DFT results

r²SCAN+rVV10 run on Au6 cluster adsorbed on monolayer MoTe2, most favorable adsorption geometry found, cluster unreacted with the surface (remark: this method missed its lab check; the flat form isn't level) finished: island binding energy per atom with respect to well-separated adatoms (> 0 if bound) = 1.20 eV, per-atom energy with the bulk metal as zero = 1.23 eV, binding energy per atom relative to free atoms (positive = bound) = 2.59 eV, E_4 + E_2 − EN (adsorbed clusters, N the total number of atoms) = 1.86 eV, E_3 + E_3 − EN (adsorbed clusters, N the total number of atoms) = 2.47 eV
DFT (r2SCAN) run on F diffusion along the Σ3 (111)[1-10] symmetric tilt grain boundary in fcc Cu (remark: this method missed its lab check) finished: F_Cu–V_Cu pair migration barrier along [1-10] = 0.96 eV, F_Cu–V_Cu pair migration barrier along [11-2] = 0.96 eV, Em of interstitial F along [1-10] = 0.26 eV, Em of interstitial F along [11-2] = 0.26 eV
hybrid DFT (HSE06) run on monoclinic ZrO2, Ti–La defect pair (TiZr–LaZr), charge state -2, total spin 1/2, approximate point group C1 finished: integrated spin density summed over all La sites = 0.00 electrons, integrated spin density summed over all O sites = 0.08 electrons, integrated spin density summed over all Ti sites = 0.90 electrons, integrated spin density summed over all Zr sites = 0.02 electrons
ωB97X-D3(BJ) run on gaseous TaCl3(OiPr)2⁻, doublet, anion of: trichlorodiisopropoxotantalum finished: largest Cl–Ta–O bond angle = 113 deg, oxygen–tantalum–oxygen angle = 134 deg
r²SCAN+rVV10 run on uncovered (0001) face of ruthenium, band of the scissor of CH2 bonded to C and Ru (mixed with the antisymmetric deformation of CH3 bonded to Pt; C-C stretch of CH2 bonded to C and Ru; one mode per cell) at the reacting site after the step Pt(MeCp)Me3 → C9H15Pt* + H* (Pt(MeCp)Me3 dissociates at a C-H bond of the ring's methyl), A_cell = 1.0 nm² (remark: such values missed their lab check in r2SCAN+rVV10; the product may have lower forms) finished: vibrational frequency in the harmonic approximation = 1453 1/cm
rev-vdW-DF2 run on single Pt adatom on uncoated RuAl(110) finished: shortest adatom–Al bond length at the saddle point of the hop with the lowest activation energy = 2.33 Å, adatom height at the transition state of the easiest hop, relative to the clean surface's outermost atom = 1.85 Å, q_Bader at the saddle point of the easiest hop = -0.92 e, magnitude of the adatom's Hirshfeld spin moment at the transition state of the lowest-barrier hop = 0.00 μB
harmonic transition-state theory on optB88-vdW//rev-vdW-DF2 run on Cl abstraction from adsorbed SiCl3N(C(CH3)(NCH3))(CH3), giving SiCl2N(C(CH3)(NCH3))(CH3)* and Cl*, on Ni/Si-terminated NiSi(010) (axes b < a < c) (remark: the same calculation in rev-vdW-DF2 missed its lab check on barriers; a lower, chelated state may have been missed; the saddle is mainly another motion than the bond's breaking) finished: log10 kf(200 °C) in s⁻¹ = 6.4, log10 kf(300 °C) in s⁻¹ = 7.5, log10 kf(400 °C) in s⁻¹ = 8.3
RPBE//r²SCAN+rVV10 run on clean (10-10) facet of wurtzite-phase ZnO, reaction SiCl3* → SiCl2* + Cl* (further dissociation; following Si2Cl6 → SiCl3* + SiCl3*; the grafted Si is bonded to one O of the surface; SiCl3 = trichlorosilyl), lateral cell area of 1.34 nm² (remark: not checked against measurements) finished: ΔE_rxn = -0.94 eV
rev-vdW-DF2 run on Sn2 cluster adsorbed on monolayer WS2, most favorable adsorption geometry found, cluster unreacted with the surface (remark: the same calculation in r2SCAN+rVV10 missed its lab check; the program warned about an electronic state) finished: binding energy per atom relative to free atoms (positive = bound) = 1.92 eV
DFT (PBEsol) run on hydroxylated α-cristobalite SiO2(101) (single silanols, 4.9 OH/nm²), band of the torsion of OH bonded to Ta (the lower in wavenumber of 2 such; one mode per cell) at the reacting site before the step Ta-O-H* + HfCl4 → Ta-O-HfCl3* + HCl (earlier: TaCl5 binds at O-H and loses Cl as HCl, then H2O replaces the grafted group's Cl with OH, releasing HCl (four times)), A_cell = 1.6 nm² (remark: not checked against measurements; less sure, as it couples to atoms that were held; rough, from few k-points) finished: integrated IR absorption intensity per cell, summed over both in-plane polarisations = 57 km/mol
PBEsol on rescaled r²SCAN geometries run on TaSi2 [P6222], B trapped at a vacancy of Ta, B next to 4 Si, including the vacancy's formation, B taken from B2H6 with release of H2, removed Ta referred to the pure element (remark: not checked against measurements) finished: solution energy E_sol excluding zero-point energy = 4.37 eV, solution energy including r2SCAN zero-point energy = 4.05 eV
harmonic transition-state theory on r²SCAN+rVV10//rev-vdW-DF2 run on reaction TiCp(NH)Cl3* + H* → TiCp(NH)Cl2* + HCl* on N/Ti-terminated TiN(100) (remark: the same calculation in rev-vdW-DF2 missed its lab check on barriers; a reactant or product has no intact minimum) finished: log10 of the forward reaction rate per site in s⁻¹ at unit coverages and 200 °C = -8.6, log10 of the forward reaction rate per site in s⁻¹ at unit coverages and 300 °C = -4.8, log10 of the forward reaction rate per site in s⁻¹ at unit coverages and 400 °C = -2.2